According to DFT-r2SCAN, a neutral missing oxygen atom in MgHfGe₃O₉ [R3̄] (oxygen-rich environment) has an energy of formation of 5.32 eV.
At the HSE06 (on a learned potential's structures, which DFT didn't relax again where its forces were small, with any size correction from that potential's own relaxations, and in HSE06's lattice) level, aeschynite-type calcium metatantalate (ion: Cu, by: interstitial, directions: 1) shows a HSE06 diffusion barrier for interstitial copper along the most favourable path of 1.20 eV.
At the DFT-r2SCAN level, the (110) face of Zn₂GaPN₄ [I4̄] (remark: may be polar) shows a specific surface energy of 2.28 J m-2.
According to DFT-r2SCAN, W at infinite dilution in WRu₁₅Si₁₆ [Fm3̄m] has a solution energy E_sol of the solute of 0.82 eV, a dopant ΔH_sol at saturation of 0.82 eV and a change in supercell volume induced by a single dopant atom of 2.4 Å³.